First-principles data

Crystal & System & Method & Remark & Result \\
\hline
CH2CCO/Rh(111) adsorption system & - & r2SCAN+rVV10//rev-vdW-DF2 & the same calculation in rev-vdW-DF2 missed its lab check; the slab's lower magnetic state isn't used & adsorption energy (negative if bound) -3.44 eV; formation energy (against CH4(g), H2O(g) and H2(g)) 3.86 eV \\
CH4 adsorbed on an α-cristobalite SiO2(101) slab carrying 4.9 F per nm² & 0.61 intact molecules per nm² & r2SCAN+rVV10 & not checked against measurements & adsorption energy (negative if bound) -0.16 eV \\
EtOH adsorbed on Si0.5Ge0.5(100), with OH on each dimer's Si and H on its Ge, on alternate sides of the row & 0.82 intact molecules per nm² & HSE06-D3//r2SCAN+rVV10 & not checked against measurements; one random arrangement of the alloy & adsorption energy (negative if bound) -0.73 eV \\
BuSH adsorbed on bare β-Mo2N(001) & coverage 0.69 per nm², intact & r2SCAN+rVV10 & this method missed its lab check; the surface is metastable, as it has a lower form; at best metastable, as a reacted form is lower in r2SCAN+rVV10 & adsorption energy (negative if bound) -1.63 eV \\
CoCp(CO)2 adsorbed on bare Mo(110) & 0.89 intact molecules per nm² & r2SCAN+rVV10 & this method missed its lab check & adsorption energy (negative if bound) -4.54 eV \\
EtOH adsorbed on 4H-SiC(0001), with one H on each top Si atom & 1.02 intact molecules per nm² & r2SCAN+rVV10 & not checked against measurements & adsorption energy (negative if bound) -0.22 eV \\
MoOBr3(ads) on the mixed Mo–Si termination of tetragonal MoSi2(110) & - & rev-vdW-DF2 & this method missed its lab check & adsorption energy (negative if bound) -4.98 eV; formation energy (against Mo(s), HBr(g), H2O(g) and H2(g)) -5.66 eV \\
O3 on NH2/NH-covered amorphous Si3N4 (4.3 and 4.3 per nm², respectively) & 0.86 intact molecules per nm² & ωB97M-V//r2SCAN+rVV10 & not checked against measurements; one small patch, and a learned potential made the glass; the surface is metastable, as it has a lower form; at best metastable, as a reacted form is lower in r2SCAN+rVV10 & adsorption energy (negative if bound) -1.58 eV \\
CO2 adsorbed on N/Ti-terminated TiN(100) & - & RPBE//rev-vdW-DF2 & the same calculation in rev-vdW-DF2 missed its lab check & adsorption energy (negative if bound) -0.04 eV; formation energy (against H2O(g), CH4(g) and H2(g)) 1.97 eV \\
CF4 adsorbed on Si(111)-(1×1)-H with monolayer H termination of the top Si atoms & 0.87 intact molecules per nm² & ωB97M-V//r2SCAN+rVV10 & not checked against measurements & adsorption energy (negative if bound) -0.14 eV \\
HfCp(NMe2)3 adsorbed on bare NiSi(010), in the setting Pnma, whose b is the shortest axis & 0.44 intact molecules per nm² & r2SCAN+rVV10 & not checked against measurements; the thin slab distorts; the surface is metastable, as it has a lower form & adsorption energy (negative if bound) -2.39 eV \\
MgCp2 adsorbed on AlN(0001), with NH2 on three in four of the top Al atoms and NH3 on the rest & 1.00 intact molecules per nm² & ωB97M-V//r2SCAN+rVV10 & not checked against measurements; the slab has an unscreened polarization field & adsorption energy (negative if bound) -0.61 eV \\